First-principles data

tetragonal BaYBi (I4/mmm, tetragonal) by optB88-vdW -> electronic DOS in a window of about ±0.2 eV centered on the Fermi energy 1.414 states/eV per atom
tetragonal Au₅Cu(110) slab (P4/mmm, tetragonal), film thickness 6.1 Å by AM05 (remark: doubtful) -> electronic DOS in a window of about ±0.2 eV centered on the Fermi energy 0.340 states/eV per atom
orthorhombic BaAuGa₂(001) slab (Cmcm, orthorhombic), film thickness 14.4 Å by WC -> electronic DOS in a window of about ±0.2 eV centered on the Fermi energy 0.526 states/eV per atom
tetragonal LaAg₂Al₂(100) slab (P4/nmm, tetragonal), film thickness 13.2 Å by GAM -> electronic DOS in a window of about ±0.2 eV centered on the Fermi energy 0.803 states/eV per atom
hexagonal WRuB₄(112̄0) slab (P6̄m2, hexagonal), film thickness 8.7 Å by HSE06 hybrid DFT -> electronic DOS in a window of about ±0.2 eV centered on the Fermi energy 0.245 states/eV per atom
orthorhombic WMoGe₂Si₂(010) slab (Amm2, orthorhombic), film thickness 6.9 Å by N12 (remark: doubtful) -> electronic DOS in a window of about ±0.2 eV centered on the Fermi energy 0.680 states/eV per atom
tetragonal TaV₄Mo₅ (P4/mmm, tetragonal) by r2SCAN+SOC -> electronic DOS in a window of about ±0.2 eV centered on the Fermi energy 0.753 states/eV per atom
HfTaGaC (P-3m1), (10-10) surface, 13.7 Å film by HSE06 hybrid DFT -> electronic DOS in a window of about ±0.2 eV centered on the Fermi energy 0.314 states/eV per atom
monoclinic Sc₈RuCu₂(110) slab (C2/m, monoclinic), film thickness 13.4 Å by rev-vdW-DF2 -> electronic DOS in a window of about ±0.2 eV centered on the Fermi energy 1.090 states/eV per atom
tetragonal Sr₂Pt₂Pd₂P₃ (I4̄m2, tetragonal) by SOGGA -> electronic DOS in a window of about ±0.2 eV centered on the Fermi energy 0.429 states/eV per atom
hexagonal VMoSi(101̄0) slab (P6̄2m, hexagonal), film thickness 11.5 Å by DFT-LDA -> electronic DOS in a window of about ±0.2 eV centered on the Fermi energy 0.766 states/eV per atom
FePt2, (10-10) film, about 13 Å thick by SOGGA -> electronic DOS in a window of about ±0.2 eV centered on the Fermi energy 0.858 states/eV per atom, near-EF spin polarization -44.19 %, largest on-site spin moment 3.153 μ_B
cubic MgPtAs(110) slab (F4̄3m, cubic), film thickness 12.8 Å by r2SCAN meta-GGA -> electronic DOS in a window of about ±0.2 eV centered on the Fermi energy 0.414 states/eV per atom
tetragonal Au₅CuBi₄(110) slab (I4, tetragonal), film thickness 12.1 Å by HSE06 hybrid DFT -> electronic DOS in a window of about ±0.2 eV centered on the Fermi energy 0.422 states/eV per atom
tetragonal Ba₃LaAg₄ (P4/mmm, tetragonal) by optB88-vdW -> electronic DOS in a window of about ±0.2 eV centered on the Fermi energy 0.965 states/eV per atom
orthorhombic Pd₂B(110) slab (Pnnm, orthorhombic), film thickness 3.5 Å by MGGAC -> electronic DOS in a window of about ±0.2 eV centered on the Fermi energy 0.450 states/eV per atom
tetragonal Zr₄FeGa(110) slab (P4/mcc, tetragonal), film thickness 13.7 Å by HISS -> electronic DOS in a window of about ±0.2 eV centered on the Fermi energy 0.645 states/eV per atom
tetragonal TiRhCu(110) slab (I4mm, tetragonal), film thickness 4.4 Å by r2SCAN+SOC -> electronic DOS in a window of about ±0.2 eV centered on the Fermi energy 0.880 states/eV per atom
tetragonal Ti₂Mo₂N₃(100) slab (I4/mmm, tetragonal), film thickness 10.5 Å by DFT (PBEsol) -> electronic DOS in a window of about ±0.2 eV centered on the Fermi energy 0.511 states/eV per atom
RuIr4 (I4/m), (110) surface, 4.3 Å film by optB88-vdW -> electronic DOS in a window of about ±0.2 eV centered on the Fermi energy 1.964 states/eV per atom
monoclinic TaW₅(100) slab (C2/m, monoclinic), film thickness 19.0 Å by r2SCAN meta-GGA -> electronic DOS in a window of about ±0.2 eV centered on the Fermi energy 0.521 states/eV per atom
tetragonal LaPdCuSn₂ (P4/nmm, tetragonal) by r2SCAN+rVV10 -> electronic DOS in a window of about ±0.2 eV centered on the Fermi energy 0.400 states/eV per atom
orthorhombic CoGa₂(001) slab (Cmcm, orthorhombic), film thickness 12.1 Å by DFT-LDA -> electronic DOS in a window of about ±0.2 eV centered on the Fermi energy 0.558 states/eV per atom
tetragonal MgVGe(100) slab (P4/nmm, tetragonal), film thickness 7.6 Å by DFT (PBEsol) -> electronic DOS in a window of about ±0.2 eV centered on the Fermi energy 0.597 states/eV per atom